gaseous SiH2(thf)⁺ (doublet, cation of: dihydrido(tetrahydrofuran)silicon) was studied in ωB97X-D3(BJ), where its centre-to-ligand Si–H distance equals 1.481 Å, its Si–O interatomic distance equals 1.763 Å, its H–Si–H interatomic angle equals 116 deg and its angle subtended at Si by H and O equals 102 deg.
Within ωB97X-D3(BJ), RhCl(CO)₂ + SiH₄ → RhH(SiH₃)Cl(CO)₂ (gas phase, oxidative addition) is found to have a d(Si–H) of the broken bond in the product of 1.99 Å, a Mayer bond order between the formerly bonded Si and H atoms in the product of 0.22, a length of the new rhodium–silicon bond in the reaction product of 2.32 Å, a Mayer bond order of the new Rh-Si bond in the product of 0.93, a length of the new rhodium–hydrogen bond in the reaction product of 1.57 Å and a Mayer bond order of the new Rh-H bond in the product of 0.73.
aqueous SiH2(GeH3)-H (before any attack on the bond shown by the dash) was studied in B3LYP-D4/C-PCM, where its distance between the central Si and the leaving H equals 1.486 Å.
Ni(PF₃)₃ + SiH₄ → NiH(SiH₃)(PF₃)₃ (gas phase, oxidative addition) was studied in ωB97X-D3(BJ) (remark: a species has a lower, rearranged form; a species is a high-lying triplet, not what would really form), where its d(Si–H) of the broken bond in the product equals 3.03 Å, its Mayer bond order between the formerly bonded Si and H atoms in the product equals 0.00, its length of the new nickel–silicon bond in the reaction product equals 2.34 Å, its Mayer bond order of the new Ni-Si bond in the product equals 0.73, its length of the new nickel–hydrogen bond in the reaction product equals 1.59 Å and its Mayer bond order of the new Ni-H bond in the product equals 0.64.
Within B3LYP-D4/C-PCM, the fourth transition state in the aqueous cleavage of the Si-H bond of Si(NH2)3-H (a cluster model of hydrogen-rich nitride or polysilazane) by water (3 further explicit waters, in pure water, associative path; at this point: H transfer) is found to have a distance between the central Si and the leaving H of 3.430 Å and a magnitude of the imaginary vibrational frequency of 1284 cm⁻¹.
Within ωB97X-D3(BJ), gaseous i-Si4H10 (name: isotetrasilane) is found to have a centre-to-ligand Si–H distance of 1.491 Å, a Si-Si distance (center to ligand) of 2.324 Å, a H-Si-Si angle (at the central atom) of 110 degrees and a Si-Si-Si angle (at the central atom) of 109 degrees.
the gas-phase protolysis SiH2Cl2 + CH3CH(CH3)OH → SiHCl2OCH(CH3)2 + H2 was studied in ωB97X-D3(BJ), where its bond length r(Si–H) (reactant 1, reacting bond) equals 1.47 Å, its Si–H Mayer bond order in the first reactant (reacting bond) equals 0.94, its q(Si) (Hirshfeld, reactant 1) equals 0.35 e, its r(H-O) for the reacting bond of reactant 2 equals 0.96 Å and its H-O Mayer BO (reacting bond, reactant 2) equals 0.98.
Within B3LYP-D4/C-PCM, the second transition state in the aqueous cleavage of the Si-H bond of SiHF2-H by F⁻ (3 further explicit waters, etchant at 1 mol/L, associative path; at this point: Si-O forms, Si-H breaks and 3 H transfers) is found to have a distance between the central Si and the leaving H of 1.636 Å, a magnitude of the imaginary vibrational frequency of 646 cm⁻¹, a r(Si–O, forming) of 1.793 Å and an angle between the incoming and leaving groups at the reaction center of 90 deg.
Mo(CO)₅ + SiH₄ → MoH(SiH₃)(CO)₅ (gas phase, oxidative addition) was studied in ωB97X-D3(BJ) (remark: a species has a lower, rearranged form), where its d(Si–H) of the broken bond in the product equals 4.01 Å, its Mayer bond order between the formerly bonded Si and H atoms in the product equals 0.00, its length of the new molybdenum–silicon bond in the reaction product equals 2.60 Å, its Mayer bond order of the new Mo-Si bond in the product equals 0.72, its length of the new molybdenum–hydrogen bond in the reaction product equals 1.73 Å and its Mayer bond order of the new Mo-H bond in the product equals 0.68.
Within ωB97X-D3(BJ), gaseous SiHFBr2⁺ (doublet, cation of: dibromofluorosilane) is found to have a Si–H interatomic distance of 1.457 Å, a Si–F interatomic distance of 1.556 Å, a centre-to-ligand Si–Br distance of 2.226 Å, a Br–Si–Br interatomic angle of 81 deg, an angle subtended at Si by Br and F of 112 deg and a smallest angle between Si–Br and Si–H bonds at the same Si atom of 115 deg.
the second transition state in the aqueous cleavage of the Si-H bond of SiH(GeH3)2-H (a cluster model of SiGe) by OH⁻ (3 further explicit waters, etchant at 1 mol/L, associative path; at this point: Si-H breaks) was studied in B3LYP-D4/C-PCM, where its distance between the central Si and the leaving H equals 2.345 Å and its magnitude of the imaginary vibrational frequency equals 201 cm⁻¹.
Within ωB97X-D3(BJ), gaseous SiH2FBr (name: bromofluorosilane) is found to have a centre-to-ligand Si–H distance of 1.472 Å, a Si–F interatomic distance of 1.596 Å, a Si–Br interatomic distance of 2.196 Å, an angle subtended at Si by Br and F of 109 deg, an angle subtended at Si by Br and H of 109 deg and an angle subtended at Si by F and H of 108 deg.
the second transition state in the aqueous oxidation of the Si-H bond of Si(OSiH3)2(SiH3)-H (a cluster model of silicon's native oxide) by peracetic acid (3 further explicit waters, etchant at 1 mol/L, multistep oxidation; at this point: H-O forms, Si-H breaks, O-O breaks and H transfer) was studied in B3LYP-D4/C-PCM, where its distance between the central Si and the leaving H equals 1.573 Å and its magnitude of the imaginary vibrational frequency equals 486 cm⁻¹.
Within B3LYP-D4/C-PCM, the second transition state in the aqueous cleavage of the Si-H bond of Si(SiH3)(OH)2-H (a cluster model of silicon) by HF (3 further explicit waters, etchant at 1 mol/L, associative path; at this point: Si-H breaks and H transfer) is found to have a distance between the central Si and the leaving H of 1.727 Å and a magnitude of the imaginary vibrational frequency of 740 cm⁻¹.
Within ωB97X-D3(BJ), the gas-phase addition of SiH₄ to MoO₂Br₂ to form MoH(O)(SiH₃O)Br₂ is found to have a d(Si–H) of the broken bond in the product of 4.09 Å, a Mayer bond order between the formerly bonded Si and H atoms in the product of 0.00, a length of the new molybdenum–hydrogen bond in the reaction product of 1.66 Å, a Mayer bond order of the new Mo-H bond in the product of 0.90, a length of the new silicon–oxygen bond in the reaction product of 1.67 Å and a Mayer bond order of the new Si-O bond in the product of 0.95.
Within B3LYP-D4/C-PCM, the first transition state in the aqueous oxidation of the Si-H bond of Si-H at a corner of a ten-atom cage cut from silicon and capped with H, as on a (111) face (a cluster model of silicon) by HO2⁻ (3 further explicit waters, etchant at 1 mol/L, multistep oxidation; at this point: Si-O forms) is found to have a distance between the central Si and the leaving H of 1.496 Å, a magnitude of the imaginary vibrational frequency of 90 cm⁻¹, a r(Si–O, forming) of 2.173 Å and an angle between the incoming and leaving groups at the reaction center of 81 deg.
gaseous SiHMe2Cl⁻ (doublet, anion of: chlorodimethylsilane) was studied in ωB97X-D3(BJ) (remark: the ion is at best metastable), where its centre-to-ligand Si–H distance equals 1.553 Å, its centre-to-ligand Si–C distance equals 1.903 Å, its Si–Cl interatomic distance equals 2.654 Å, its C–Si–C interatomic angle equals 107 deg, its angle subtended at Si by C and Cl equals 91 deg and its angle subtended at Si by C and H equals 101 deg.
the first transition state in the aqueous cleavage of the Si-H bond of Si(BH3⁻)(SiH3)(OH)-H (a cluster model of silicon with boron) by OH⁻ (3 further explicit waters, etchant at 1 mol/L, associative path; at this point: Si-O forms) was studied in B3LYP-D4/C-PCM (remark: continuum solvation is poor at so high a charge), where its distance between the central Si and the leaving H equals 1.496 Å, its magnitude of the imaginary vibrational frequency equals 75 cm⁻¹, its r(Si–O, forming) equals 2.240 Å and its angle between the incoming and leaving groups at the reaction center equals 77 deg.
Within ωB97X-D3(BJ), the transition state of the gas-phase addition MoO2(acac)2 + SiH4 → MoH(O)(SiH3O)(acac)2 (singlet path; acac: acetylacetonate) is found to have a length of the breaking Si–H bond of 1.57 Å, a MBO(Si–H) for the breaking bond of 0.58, a length of the developing molybdenum–hydrogen bond of 1.91 Å, a MBO of the forming Mo–H bond of 0.38, a length of the developing silicon–oxygen bond of 2.01 Å and a MBO of the forming Si–O bond of 0.47.
Within B3LYP-D4/C-PCM, the intermediate in the aqueous oxidation of the Si-H bond of Si(GeH3)(OH)2-H (a cluster model of SiGe) by H2O2 (3 further explicit waters, etchant at 1 mol/L, multistep oxidation; at this point: adduct) is found to have a distance between the central Si and the leaving H of 1.491 Å.
the second transition state in the aqueous oxidation of the Si-H bond of SiHF2-H by HO2⁻ (3 further explicit waters, etchant at 1 mol/L, multistep oxidation; at this point: 2 H transfers) was studied in B3LYP-D4/C-PCM, where its distance between the central Si and the leaving H equals 1.477 Å and its magnitude of the imaginary vibrational frequency equals 874 cm⁻¹.
gaseous SiH(SH)⁻ (doublet, anion of: hydrido(sulfanyl)silicon) was studied in ωB97X-D3(BJ), where its centre-to-ligand Si–H distance equals 1.538 Å, its Si–S interatomic distance equals 2.259 Å and its angle subtended at Si by H and S equals 90 deg.
the reactant complex of the gas-phase oxidative addition Ir(EtCp) + SiH2Cl2 → IrH(SiHCl2)(EtCp) (S = 1) was studied in ωB97X-D3(BJ), where its d(Si–H) for the bond broken by the reaction equals 1.48 Å, its Mayer bond order of the Si–H bond broken in the reaction equals 0.90, its distance between the Ir and Si atoms that become bonded in the reaction equals 2.54 Å, its Mayer bond order (MBO) of the Ir–Si bond created during the reaction equals 0.57, its distance between the Ir and H atoms that become bonded in the reaction equals 2.91 Å and its Mayer bond order (MBO) of the Ir–H bond created during the reaction equals 0.03.
the intermediate in the aqueous cleavage of the Si-H bond of Si(OSiH3)3-H (a cluster model of silicon's native oxide) by water (helped by HF) (3 further explicit waters, etchant at 1 mol/L, associative path; at this point: adduct) was studied in B3LYP-D4/C-PCM, where its distance between the central Si and the leaving H equals 1.484 Å.
Within ωB97X-D3(BJ), gaseous SiH2BrI⁺ (doublet, cation of: bromoiodosilane) is found to have a centre-to-ligand Si–H distance of 1.465 Å, a Si–Br interatomic distance of 2.213 Å, a Si–I interatomic distance of 2.468 Å, an angle subtended at Si by Br and H of 113 deg, an angle subtended at Si by Br and I of 82 deg and a H–Si–H interatomic angle of 120 deg.
the gas-phase reaction Si(CH3)3(NHSi(CH3)3) + SiH(NH2)3 → SiH(CH3)3 + Si(CH3)3(NHSi(NH2)3) (second reactant: a molecular model of a hydride on nitride; surface modeled: silicon nitride) was studied in ωB97X-D3(BJ), where its Si–H internuclear separation for the new bond in the first-listed product equals 1.49 Å, its Mayer bond index for the Si-H bond formed in the first product equals 0.94, its q_Si (Hirshfeld, product 1) equals 0.36 e, its Si-N bond length in the second product (bond formed by the reaction) equals 1.72 Å, its MBO of the newly formed Si–N bond in product 2 equals 1.11 and its Hirshfeld partial charge on Si at the reaction center of the second product equals 0.47 e.
the intermediate in the aqueous cleavage of the Si-H bond of SiH(SiH3)2-H (a cluster model of silicon) by HF2⁻ (3 further explicit waters, etchant at 1 mol/L, associative path; at this point: adduct) was studied in B3LYP-D4/C-PCM, where its distance between the central Si and the leaving H equals 1.492 Å, its new Si–F bond length equals 1.928 Å and its angle θ between the newly formed bond and the bond to the leaving group (LG) equals 86 deg.
gaseous SiH3(nPr)⁺ (doublet, cation of: propylsilane) was studied in ωB97X-D3(BJ), where its centre-to-ligand Si–H distance equals 1.473 Å, its centre-to-ligand Si–C distance equals 2.123 Å, its smallest angle between Si–C and Si–H bonds at the same Si atom equals 99 deg, its largest angle subtended at Si by C and H equals 102 deg, its smallest angle between two Si–H bonds at the same Si atom equals 116 deg and its θ_max(H–Si–H) equals 117 deg.
Within ωB97X-D3(BJ), gaseous SiH(NSi2H6)⁻ (doublet, anion of: (disilylamido)hydridosilicon) is found to have a centre-to-ligand Si–H distance of 1.549 Å, a centre-to-ligand Si–N distance of 1.860 Å and a H-Si-N angle (at the central atom) of 93 degrees.
the homogeneous gas-phase protolytic reaction between SiHCl₃ and CH₃CH(CH₃)OH producing SiCl₃OCH(CH₃)₂ and H₂ was studied in ωB97X-D3(BJ), where its bond length r(Si–H) (reactant 1, reacting bond) equals 1.47 Å, its Si–H Mayer bond order in the first reactant (reacting bond) equals 0.94, its q(Si) (Hirshfeld, reactant 1) equals 0.35 e, its r(H-O) for the reacting bond of reactant 2 equals 0.96 Å and its H-O Mayer BO (reacting bond, reactant 2) equals 0.98.
gaseous SiHBr3 was studied in PBE0-D3(BJ), where its Si-L bond length (L bound through H) equals 1.471 Å, its Si-L bond length (L bound through Br) equals 2.196 Å, its q(Si) of the central atom, IAO equals 0.80 e and its central-atom Si charge from Bader charge analysis equals 2.68 e.
the second transition state in the aqueous cleavage of the Si-H bond of Si(GeH3)3-H (a cluster model of SiGe) by OH⁻ (3 further explicit waters, etchant at 1 mol/L, associative path; at this point: Si-H breaks) was studied in B3LYP-D4/C-PCM, where its distance between the central Si and the leaving H equals 2.334 Å and its magnitude of the imaginary vibrational frequency equals 231 cm⁻¹.